Computed values

1. ordered In0.5Ga0.5Te (space group P-6m2, hexagonal): vdW-DF-cx G_H 16.57 GPa, VRH Young's modulus 41.92 GPa, elastic stiffness c11 66.24 GPa, elastic stiffness c12 23.09 GPa, elastic stiffness c13 14.27 GPa
2. CsCl-type SiCo (space group Pm-3m, cubic): r2SCAN net spin moment 0.47 μ_B/atom
3. WRuCuAl (space group Pmmm, orthorhombic): r2SCAN electronic density of states near the Fermi level (within about 0.2 eV) 0.414 states/eV per atom, ⟨v_F⟩ 5.507 10⁵ m/s
4. AuNiS2 (space group R-3m, rhombohedral): PBEsol E_f -0.28 eV atom⁻¹